a-SiO$_{2}$ (4.1 OH/nm²), Si atom (in C4H11O2Si; bonded to 2 O and C, and to O of the surface) of the adsorbed product of the step O-Si(nPr)(OMe)2* + H2O → O-Si(nPr)(OH)(OMe)* + MeOH (earlier: Si(nPr)(OMe)3 binds at O-H and loses OMe as MeOH), coverage = 0.69/nm2
functional: r2SCAN+rVV10
remark: one small patch, and a learned potential made the glass; the surface is metastable, as it has a lower form; the product may have lower forms
smallest bonded Si–O distance: 1.62 angstrom
Si-O bond length (max): 1.65 angstrom
Si–C bond length: 1.84 angstrom
length of the Si-O bond to the substrate: 1.65 angstrom
height along the surface normal, measured from the adsorbate-free slab's topmost heavy atom: 0.8 angstrom